AlB₃N₃Sb (#44) | DFT-LDA | calculated energy gap: 0.6 eV
SiGe₅N₈ (#82) | PET-MAD-S 1.6 (machine-learned potential) | ΔHf: -0.3 eV per atom
cobalt monosilicide (#59) | DFT (PBEsol) | magnetic moment per atom: 0.2 μ_B/atom
RhCuAl₂ (#123) | DFT (PBE) (remark: without LO-TO splitting) | ω_max(Γ): 361 cm^-1
FeNiB₂ (#74) | MS2 (remark: doubtful: it includes the strain energy of another functional's geometry) | ΔE relative to the I4̄m2 configuration: 19.88 meV atom⁻¹
macedonite (lead titanate), +1.6% biaxial strain in the (110) plane, other dimensions held | mBJ (remark: doubtful) | electron band mass: 1.17 m₀
Mn₂HfSnO₆ (#146) | MACE-MPA-0 (machine-learned potential) | c44: 67.95 GPa | VRH Poisson's ratio: 0.327 | speed of sound (longitudinal, polycrystalline): 6.293 km s⁻¹ | aggregate shear-wave velocity VS: 3.194 km s⁻¹ | θD^el: 457.9 K
cubic double perovskite strontium chromium rhenium oxide, -1.2% biaxial strain in the (110) plane | DFT (PBEsol) (remark: doubtful) | cell volume per atom: 11 Å³ per atom
GaSc₅N₆ (#187) | DFT (PBEsol) | crystal density: 4.076 g/cm3 | average nearest-neighbor distance ⟨dNN⟩: 2.111 Å | a: 3.657 Å | lattice parameter c: 13.32 Å | average nearest-neighbor distance at the 4-coordinate Sc site: 2.134 Å
GeS (R3m), -3% biaxial strain in the (0001) plane | rev-vdW-DF2 | elastic strain energy: 12.13 meV atom⁻¹ | mean biaxial stress (tension positive): -3.055 GPa
Ge₅Si (#44), +1% biaxial strain in the (001) plane | DFT (PBEsol) (remark: without LO-TO splitting) | ω_max(Γ): 382 cm^-1
In₂GaAlSe₆ (#146), -1% uniaxial strain along [11-20] | DFT (PBE) | average strain perpendicular to the loading direction: 0.351 %